{"formula": "RuO2", "sg": "C2/m, no. 12", "xc": "PBEsol+DMFT", "largest paramagnetic-state d-shell local moment at long times [Bohr magnetons]": 0.649, "largest instantaneous d-shell moment m_inst [Bohr magnetons]": 1.722, "quasiparticle mass enhancement": 1.604}
{"formula": "Cs3PtH5", "sg": "P4/mbm, no. 127", "case": "substitutional Rb on the Cs site (14-fold site), 1 of 12 replaced", "xc": "HSE", "lattice constant a [Å]": 8.224, "cell parameter along the c axis [Å]": 6.230, "average distance from the dopant site to its 2 nearest neighbors [Å]": 2.978, "change in cell volume per atom [%]": -0.666}
{"formula": "Pd6CuZn2", "sg": "Fmmm, no. 69", "case": "neutral Zn vacancy, 27-atom supercell, elemental reference states", "xc": "r²SCAN", "defect formation energy [eV]": 2.56}
{"formula": "Ca4GaP", "sg": "P4/mmm, no. 123", "case": "substitutional Al on the Ga site, dopant: Al, 12.5%", "xc": "r²SCAN", "lattice constant a [Å]": 5.050, "cell parameter along the c axis [Å]": 7.040, "average distance from the dopant site to its 8 nearest neighbors [Å]": 3.116, "change in cell volume per atom [%]": 0.502}
{"formula": "Rb5NaO2Te", "sg": "P4/mmm", "case": "As substituting for Te, 1 in 4", "xc": "r²SCAN", "net μ_spin per cell [Bohr magnetons]": 1}
{"formula": "Zn2Ge3O8", "case": "(100) slab, ca. 10 Å thick, in the ordered crystal's own setting, outermost Zn sites occupied by Cu", "xc": "r²SCAN", "EA [eV]": 6.05}
{"formula": "(11-20) wurtsalt ZnZrN2 surface", "case": "4.9 Å thick film", "xc": "HSE", "⟨dNN⟩ [Å]": 1.941, "geometric slab thickness excluding atomic radii [Å]": 3.665, "shortest interatomic distance d_min [Å]": 1.843}
{"formula": "TaNb11", "sg": "Immm", "case": "(001) surface, 14.8 Å film", "xc": "r²SCAN", "vacuum work function [eV]": 3.53}
{"formula": "Ca6SeTeS4", "sg": "C2, no. 5", "xc": "r²SCAN", "mean Te–neighbor distance (6 nearest neighbors) [Å]": 3.055, "mean S–neighbor distance (6 nearest neighbors) [Å]": 2.901}
{"formula": "SnGeS2Se2", "sg": "Cm", "case": "sheet, 2 layers", "xc": "TM", "remark": "doubtful", "EA [eV]": 5.27}
{"formula": "(11-20) ordered In0.2Ga0.8As0.2Sb0.8 surface", "sg": "R3m, no. 160", "case": "6.5 Å thick film", "xc": "PET-OMat-S (machine-learned potential)", "specific surface energy [J m⁻²]": 0.41}
{"formula": "Ca2MgS3", "sg": "Immm, no. 71", "xc": "GGA-PBEsol", "remark": "doubtful", "effective mass of electrons [m₀]": 0.42}
{"formula": "Zr4Ir3PtGa2Al2", "sg": "Imm2, no. 44", "xc": "GGA-PBEsol", "remark": "doubtful: the cell and its end members may not have kept one structure", "excess enthalpy over a mechanical mixture of P-6m2 Zr2Pt2GaAl and P-6m2 Zr2Ir2GaAl [meV/atom]": -7.321}
{"formula": "(010) Sr5CaO6 surface", "sg": "C2/m, no. 12", "case": "16.1 Å thick film", "xc": "MACE-MPA-0 (machine-learned potential)", "specific surface energy [J m⁻²]": 1.09}
{"formula": "CaPd4In2", "case": "(100) film, about 12 Å thick (on the ordered crystal's own axes), with Sr for the outermost Ca", "xc": "r²SCAN", "vacuum work function [eV]": 3.47}
{"formula": "stannite Cu2CdSnS4", "case": "substitutional Lu on the Cd site, 1 of 4 replaced", "xc": "GGA-PBEsol", "lattice constant a [Å]": 5.573, "cell parameter along the c axis [Å]": 10.81, "average distance from the dopant site to its 4 nearest neighbors [Å]": 2.533, "change in cell volume per atom [%]": 1.352}
{"formula": "Ni2Si3", "sg": "P6_3/mmc, no. 194", "case": "substitutional Co on the Ni site, 1 of 12 replaced", "xc": "r²SCAN", "lattice constant a [Å]": 3.649, "cell parameter along the c axis [Å]": 11.10, "average distance from the dopant site to its 8 nearest neighbors [Å]": 2.320, "change in cell volume per atom [%]": -0.193}
{"formula": "MgLa7", "sg": "Fm-3m", "case": "neutral Mg vacancy, 32-atom cell", "xc": "GGA-PBEsol", "density of electronic states g(E) within roughly 0.4 eV on either side of the Fermi level [states/eV per atom]": 1.413}
{"formula": "NaBi2TaO6", "sg": "R3, no. 146", "xc": "HSE", "theoretical widest gap in the density of states around EF [eV]": 4.375, "theoretical highest occupied to lowest unoccupied eigenvalue gap [eV]": 4.375}
{"formula": "ordered Ga0.8Al0.2Sb", "sg": "Cm, no. 8", "case": "neutral Ga vacancy (site 2 of 4), 30-atom host supercell", "xc": "r2SCAN+rVV10", "net μ_spin per cell [Bohr magnetons]": 1, "maximum local spin moment [Bohr magnetons]": 0.120}
{"formula": "Mg3HgZn2Te6", "sg": "P3m1, no. 156", "xc": "r2SCANh", "theoretical widest gap in the density of states around EF [eV]": 1.637, "theoretical highest occupied to lowest unoccupied eigenvalue gap [eV]": 1.637}
{"formula": "BeZnI4", "sg": "I222, no. 23", "xc": "HSE06+D3", "lattice constant a [Å]": 6.294, "b [Å]": 6.435, "cell parameter along the c axis [Å]": 11.63}
{"formula": "ordered AgCl0.75Br0.25", "sg": "I-42m, no. 121", "case": "substitutional Te on the Cl site (site 2 of 2), 1 of 12 replaced", "xc": "GGA-PBEsol", "energy of substitution [eV]": 1.47}
{"formula": "TiRhP", "sg": "P-62m", "case": "(10-10) surface, 21.5 Å film", "xc": "HSE", "theoretical band-gap energy [eV]": 0.00}
{"formula": "(100) La2Ni4P3 surface", "sg": "I-4m2, no. 119", "case": "3.9 Å thick film", "xc": "HSE", "theoretical band-gap energy [eV]": 0.00}
{"formula": "NiTi", "sg": "Pnma, no. 62", "xc": "HSE", "remark": "doubtful: it includes the strain energy of another functional's geometry", "ΔEf [eV/atom]": -0.37, "experimental value": "NiTi (phase not stated): formation enthalpy = -66.53 kJ/mol, or -0.3448 eV/atom (298 K)"}
{"formula": "MgSiPAs", "sg": "Cc", "case": "(010) surface, 4.1 Å film", "xc": "r²SCAN", "VBM depth below vacuum [eV]": 5.75}
{"formula": "Ta4VPd", "sg": "Amm2", "xc": "optPBE-vdW", "density of electronic states g(E) within roughly 0.4 eV on either side of the Fermi level [states/eV per atom]": 0.989, "excess enthalpy over a mechanical mixture of Cmmm V5Pd and Cmmm Ta5Pd [meV/atom]": 11.16}
{"formula": "(11-20) Pt2NiCuAl6 surface", "sg": "P3m1, no. 156", "case": "4.1 Å thick film", "xc": "HSE", "remark": "doubtful: it includes the strain energy of another functional's geometry", "specific surface energy [J m⁻²]": 1.55}
{"formula": "(110) BaCa2Mg surface", "sg": "P4/mmm, no. 123", "case": "8.3 Å thick film", "xc": "GGA-PBEsol", "vacuum work function [eV]": 2.55}
{"formula": "HfTaS2Se2", "sg": "Cm, no. 8", "xc": "rVV10", "theoretical band-gap energy [eV]": 0.00}
{"formula": "Al2BAs3", "sg": "Imm2, no. 44", "case": "substitutional Se on the As site (next to 2 Al and 2 B), 1 of 27 replaced", "xc": "TM", "net μ_spin per cell [Bohr magnetons]": 0.940, "maximum local spin moment [Bohr magnetons]": 0.228}